## distorted cubic TaN(100) without adsorbates, Sn atom (bonded to 4 N, and to N of the surface) of intact adsorbed Sn(NMe2)4, adsorbate coverage of 0.65 per nm²
PBEsol ΔSCF on r2SCAN+rVV10 geometries results
remark: its lab check passed, but had no case like this; the thin slab distorts; the surface is metastable, as it has a lower form; the slab is probably too thin, so it may be 0.4 eV off; its calibration, in a metal, may not carry over; at best metastable, as a reacted form is lower
core-level Sn 3d5/2 binding energy (from the Fermi level, calibrated to one measured line): 486.44 eV

## bare β-Si3N4(0001), Sn atom (bonded to 4 N, and to N of the surface) of intact adsorbed Sn(NMe2)4, coverage 0.67 per nm²
HSE06 ΔSCF on r2SCAN+rVV10 geometries results
remark: its lab check passed, but had no case like this; the surface is metastable, as it has a lower form; its calibration, in a metal, may not carry over; less sure, as electrons probably drifted into a level that the hole pulls down
core-level Sn 3d5/2 binding energy (from the vacuum level of the adsorbate-free surface, calibrated to one measured line): 492.86 eV

## hydroxyl-covered monoclinic HfO₂(1̄11) with OH densities of 2.3 nm⁻² (terminal) and 2.3 nm⁻² (bridging), Sn atom (bonded to 4 Cl, and to O of the surface) of intact adsorbed SnCl4, adsorbate coverage of 0.76 per nm²
PBEsol ΔSCF on r2SCAN+rVV10 geometries results
remark: its lab check passed, but had no case like this; its calibration, in a metal, may not carry over; a bond of the surface opens
core-level Sn 3d5/2 binding energy (from the vacuum level of the adsorbate-free surface, calibrated to one measured line): 492.69 eV